crystal & system & method & remark & VB edge position relative to E_vac on the upper side [eV] & CBM energy referenced to the top-surface vacuum level [eV] \\
\hline
monolayer α-In2Se3-type Ga2S2Se whose planes run S, Ga, Se, Ga, S from the bottom & relaxed from a polar start, fourfold metal below and sixfold above & r2SCAN meta-GGA & not checked against measurements & -6.513 & -5.138 \\